First-principles data

| compound | case | functional | remark | result |
|---|---|---|---|---|
| bare tungsten(110) | reaction [C6H6N]* + Ta(NMe2)5 → NMe2* + [C6H6N]Ta(NMe2)4* (Ta(NMe2)5 = pentakis(dimethylamido)tantalum) at a full inhibitor layer of aniline (bound by aniline → C6H6N* + ½ H2; 2.7 per nm²), less one molecule per cell,, lateral cell area 1.48 nm², under 10 Pa of gas | transition-state theory on optB88-vdW//r2SCAN+rVV10 | not checked against measurements; from a constrained structure, not a true saddle; with estimated vibrations | log10 of the net rate per site in s⁻¹ at 150 °C, ignoring competing reactions -14.5; log10 of the net rate per site in s⁻¹ at 250 °C, ignoring competing reactions -12.9; log10 of the net rate per site in s⁻¹ at 350 °C, ignoring competing reactions -11.9 |
| aminated monoclinic HfO2(001), with 3.8 bridging NH2 and 3.8 bridging OH per nm² | reaction N-H* + RuO4 → N-RuO3(OH)* (with one of the surface's N pulled off it and onto the Ru in the product's settled form), 1.06 nm² cell | rev-vdW-DF2//r2SCAN+rVV10 | r2SCAN+rVV10 missed its lab check on barriers; the slab has a lower form | TS energy relative to separated reactants 0.91 eV |
| bare ruthenium(0001) | reaction [C4H7O]* + HfCp2Me2 → Me* + [C4H7O]Hf(C5H5)2Me* (HfCp2Me2 = bis(cyclopentadienyl)dimethylhafnium) at a full inhibitor layer of butanal (bound by butanal → C4H7O* + ½ H2; 3.8 per nm²), less one molecule per cell,, slab cell with a surface area of 1.57 nm² | r2SCAN+rVV10 | not checked against measurements; from a constrained structure, not a true saddle | TS energy relative to separated reactants -0.72 eV; transition-state energy relative to the adsorbed state 0.30 eV |
| bare Cu(111) | reaction [C6H6N]* + Cu(hfac)2 → hfac* + [C6H6N]Cu(hfac) (Cu(hfac)2 = bis(hexafluoroacetylacetonato)copper) at a full inhibitor layer of aniline (bound by aniline → C6H6N* + ½ H2; 5.4 per nm²), less one molecule per cell,, 1.48 nm² cell, gas at 10 Pa | transition-state theory on optB88-vdW//r2SCAN+rVV10 | not checked against measurements; a surface atom is drawn up, over an unknown barrier; no saddle was found; the products lie above the transition state; with estimated vibrations | log10 of the reactive sticking coefficient at 250 °C -18.1 |
| wurtzite CoO(0001) with 5.7 bridging OH per nm² (a model of cobalt's native oxide) | reaction O-[C3H9Si]* + HfCl4 → O-HfCl3* + [C3H9Si]Cl at a full inhibitor layer of (dimethylamino)trimethylsilane (bound by SiMe3(NMe2) + H* → SiC3H9* + C2H7N; 2.8 per nm²), less one molecule per cell,, 1.40 nm² cell, gas at 10 Pa | transition-state theory on r2SCAN+rVV10 | not checked against measurements; a higher saddle may lie on the way; from a constrained structure, not a true saddle; with estimated vibrations | log10(ν / s⁻¹) of the reaction out of the adsorbed state at 250 °C 13.1; log10 of the first-order rate constant for reaction of the adsorbed species, in s⁻¹, at 250 °C -9.9 |
| clean TiN(100) | (dimethylamino)dimethyl(3,3,3-trifluoropropyl)silane adsorbed, slab cell with a surface area of 1.16 nm² | r2SCAN+rVV10 | - | nearest-neighbor distance from the molecule's N to surface Ti 2.56 Å; max. Δd/d0 of the molecule's Si-N bonds on adsorption 3 %; total Bader charge of the adsorbed molecule -0.12 e |
| bare molybdenum(110) | reaction [C4H9S]* + MoCp2H2 → H* + [C4H9S]MoH(C5H5)2 (MoCp2H2 = bis(cyclopentadienyl)dihydridomolybdenum) at a full inhibitor layer of butanethiol (bound by BuSH → C4H9S* + ½ H2; 5.9 per nm²), lateral cell area 1.54 nm², under 10 Pa of gas | transition-state theory on r2SCAN+rVV10 | not checked against measurements; a higher saddle may lie on the way; from a constrained structure, not a true saddle; the top may be a constrained point on the way into the layer; with estimated vibrations | log10 of the first-order rate constant for reaction of the adsorbed species, in s⁻¹, at 250 °C -34.2 |
| a-SiO2 with an OH site density of 4.1 sites/nm² | reaction O-[C3H9Si]* + Si(OH)(OtBu)3 → O-Si(OtBu)3* + [C3H9Si]OH (Si(OH)(OtBu)3 = tris(tert-butoxy)(hydroxy)silane) at a full inhibitor layer of (dimethylamino)trimethylsilane (bound by SiMe3(NMe2) + H* → SiC3H9* + C2H7N; 2.8 per nm²), lateral cell area 1.45 nm², under 10 Pa of gas | transition-state theory on ωB97M-V//r2SCAN+rVV10 | not checked against measurements; from a constrained structure, not a true saddle; one patch of a glass that a learned potential made; the final products' energy is unknown; the slab has a lower form; with estimated vibrations | log10 of the net rate per site in s⁻¹ at 150 °C, ignoring competing reactions -33.7; log10 of the net rate per site in s⁻¹ at 250 °C, ignoring competing reactions -27.9; log10 of the net rate per site in s⁻¹ at 350 °C, ignoring competing reactions -23.9 |
| a-Si3N4 with 4.3 NH2/nm² and 4.3 NH/nm² | reaction N-[C6H12BO2]* + Ru(EtCp)2 → N-Ru(EtCp)* + [C6H12BO2]EtCp (Ru(EtCp)2 = bis(ethylcyclopentadienyl)ruthenium) at a full inhibitor layer of pinacolborane (bound by HBpin + H* → BC6H12O2* + H2; 1.7 per nm²), less one molecule per cell,, lateral cell area 1.16 nm², under 10 Pa of gas | transition-state theory on rev-vdW-DF2//r2SCAN+rVV10 | not checked against measurements; from a constrained structure, not a true saddle; its edge-sharing tetrahedra may be unusually reactive; one patch of a glass that a learned potential made; the slab has a lower form; with estimated vibrations | log10 of the first-order rate constant for reaction of the adsorbed species, in s⁻¹, at 250 °C -44.6 |
| Si(110), with one H on each top Si atom | reaction Si-H* + Ge2H6 → Si-GeH2(GeH3)* + H2, 1.25 nm² cell, gas at 10 Pa | transition-state theory on optB88-vdW//r2SCAN+rVV10 | r2SCAN+rVV10 missed its lab check on sticking probabilities; a lower path may exist; with estimated vibrations | log10 of the net rate per site in s⁻¹ at 150 °C, ignoring competing reactions -24.8; log10 of the net rate per site in s⁻¹ at 250 °C, ignoring competing reactions -19.8; log10 of the net rate per site in s⁻¹ at 350 °C, ignoring competing reactions -16.4; log10 of the net rate per site in s⁻¹ at 450 °C, ignoring competing reactions -13.9 |
| clean c-TaN(100), distorted | reaction EtOH → OEt* + H* (by O-H scission, with the H going to the surface's N; EtOH = ethanol), slab cell with a surface area of 1.54 nm² | RPBE//r2SCAN+rVV10 | r2SCAN+rVV10 missed its lab check on barriers; a structure isn't fully relaxed; its electronic state is in doubt; the ideal slab's distortion is peculiar to this cell | transition-state energy relative to the adsorbed state 0.30 eV; TS energy relative to separated reactants 0.00 eV |
| wurtzite ZnO(0001) surface hydroxylated with 5.6 OH/nm² at bridging sites | tricarbonyl(2,3-dimethylbutadiene)ruthenium adsorbed, slab cell with a surface area of 1.08 nm² | transition-state theory on rev-vdW-DF2//r2SCAN+rVV10 | not checked against measurements; a lower, reacted state exists; the polar slab has an unscreened field | log10(k_des/s⁻¹) for molecular desorption at 150 °C 11.9 |